DFT results

crystal; symmetry; system; functional; result
YZrGe; -; (100) film, about 8 Å thick (on the ordered crystal's own axes), with La for the outermost Y; DFT-PBEsol; density of states within about 0.2 eV of the Fermi level 1.046 states/eV per atom
In4Al2P2Sb3As; Pm; -; TPSSh; calculated band gap 0.76 eV
Ag4SbSe4; C2/m; (110) surface, 14.7 Å film; rMS-RPBEl; work function 5.10 eV
Ni6SbTe2(100) slab; I4mm, tetragonal; 7.5 Å thick film; hybrid DFT (HSE06); calculated band gap 0.00 eV